Calculated properties

With PBEsol at r2SCAN's lattice, we obtain for a vacancy–O defect pair (VN–ON) in wurtzite aluminum nitride (defect charge -2, Cs point symmetry) a ⟨d(O–Al)⟩ over 2 Al neighbors of the defect O of 1.815 angstrom.